LAK on r²SCAN geometries gives an O atom (bonded to 1 Ga and 3 Zn; 3.37 Å from the defect) at interstitial H (charge +1; as a hydroxyl; nearest metals Zn at 2.4 Å, Zn at 2.5 Å, Zn at 2.6 Å, Zn at 2.8 Å and Zn at 2.8 Å) in amorphous Ga-Zn-O with Ga:Zn = 1:5 (remark: such values missed their lab check; a learned potential made the glass) a quadrupole coupling C_Q of ¹⁷O of -2.41 MHz.

optB86b-vdW on r²SCAN geometries gives interstitial Ga in TiTaN2 [I41/amd] (an ordered alloy) (remark: not checked against measurements; it pushes an atom of N off its site) a solution energy (against bulk Ga) of 9.30 eV.

ωB97X-D3(BJ) predicts that the transition state of the gas-phase abstraction Zr(N(CH3)2)4 + CH3 → Zr(CH3NCH2)(N(CH3)2)3 + CH4 (doublet path) has a C-H distance (breaking bond) of 1.27 Å, a C-H Mayer bond order (breaking bond) of 0.61, a C-H distance (forming bond) of 1.47 Å and a C-H Mayer bond order (forming bond) of 0.43.

r²SCAN+rVV10//rev-vdW-DF2 predicts that the reaction Pt(CH3)3Cp(g) + 8 NH3(g) → Pt(s) + 8 HCN(g) + 15 H2(g) (remark: this method missed its lab check, putting depositions too far uphill) has an electronic reaction energy of 18.42 eV, a reaction free energy with each gas at 1 bar (200 °C) of 6.51 eV, a reaction free energy with each gas at 1 bar (300 °C) of 4.72 eV and a reaction free energy with each gas at 1 bar (400 °C) of 2.89 eV.

ωB97X-D3(BJ) gives the initial complex of TiH2I2 with BH3 on the gas-phase ligand-exchange pathway to TiH3I + BH2I (spin-zero state) an entropy at 298 K and 1 bar relative to the separated reactants of -150.6 J/(mol K), a Ti-B distance (additional bond between the two reactants) of 2.10 Å, a Ti-B Mayer bond order (additional bond between the two reactants) of 0.67, a Ti-H distance (additional bond between the two reactants) of 1.94 Å, a Ti-H Mayer bond order (additional bond between the two reactants) of 0.29 and a H-B distance (additional bond between the two reactants) of 1.26 Å.

DFT-r2SCAN gives an O atom (bonded to 1 In and 2 Ga; 2.92 Å from the defect) at interstitial H (charge -1; as H on metal; nearest metals In at 1.8 Å, Ga at 2.5 Å, Ga at 2.7 Å, Ga at 2.9 Å and Ga at 3.0 Å) in amorphous In-Ga-O with In:Ga = 1:5 (remark: not checked against measurements; a learned potential made the glass; usually not the lowest form at this charge; without the cell's charged background, about 0.2 eV higher per unit of positive charge; with the core hole its sign may differ) an initial-state O 1s binding-energy shift (relative to its element's mean in the defect-free film) of -0.23 eV and an initial-state O 1s binding-energy shift (relative to the same atom without the defect) of -0.27 eV.

LAK gives substitutional F on the O site in the TiN(001)/m-HfO2(010)/TiN(001) MIM stack, O-rich by 3.7 per nm² (in m-HfO2, 7.4 Å from the outermost atomic plane of the electrode at interface 1, coordinated by 3 Hf, 9.4×10¹³ cm⁻²) (remark: one site in one model; the charge is unsure) a charge state at the electrode's Fermi level of 1 e.

DFT-r2SCAN gives Na in an interstitial position in GaAl3P4 [P-43m] (chemically ordered alloy) a distance from the Na atom to its nearest neighbour, Ga (charge +1) of 2.54 Å.

DFT-HSE06 gives V_Ga near the SiO2/GaN interface on the polar faces of GaN (GaN/SiO2, Ga-polar (0001) GaN at interface 1, 6.0 Å into GaN, 4×N coordination, E_F at VBM of GaN, against α-Ga) (remark: one site in one model; the defect moves or rebonds away from this site; a hybrid's energy for a metal is a doubtful reference; not checked against measurements) a formation energy (charge +2) of 5.71 eV and a formation energy (charge +1) of 6.77 eV.

DFT-r2SCAN gives an O atom (bonded to 1 Ga and 3 Zn; 2.65 Å from the defect) at an O vacancy (charge +2; the missing O was bonded to 1 Ga and 3 Zn; nearest metals Ga at 1.8 Å, Zn at 2.2 Å, Zn at 2.3 Å, Zn at 2.3 Å and Zn at 3.1 Å) in amorphous Ga-Zn-O with Ga:Zn = 1:2 (remark: not checked against measurements; a learned potential made the glass; without the cell's charged background, about 0.2 eV higher per unit of positive charge; with the core hole its sign may differ) an initial-state O 1s binding-energy shift (relative to its element's mean in the defect-free film) of 0.60 eV and an initial-state O 1s binding-energy shift (relative to the same atom without the defect) of 0.59 eV.

ωB97M-V/SMD//B3LYP-D4 with no outer waters gives [Ta(C7H4O3)(OH)3(H2O)](aq) (distorted octahedral, singlet, ligand bound by 1 carboxyl O and 1 phenolic O; ligand, in any protonation state: salicylate) a Wiberg bond order from Ta to the ligand's phenolic O of 0.70, a Wiberg bond order from Ta to the ligand's carboxyl O of 0.59, a lowest Wiberg bond order from Ta to hydroxide of 0.93, a highest Wiberg bond order from Ta to hydroxide of 0.95 and a Wiberg bond order from Ta to water of 0.28.

ωB97X-D3(BJ) predicts that the pre-reaction complex of the gas-phase protolysis Ti(CH3O)2F2 + CH3OH → Ti(CH3O)3F + HF (spin-zero state) has an entropy at 298 K and 1 bar relative to the separated reactants of -174.1 J/(mol K) and a total Hirshfeld charge on the first reactant's atoms of -0.21 e.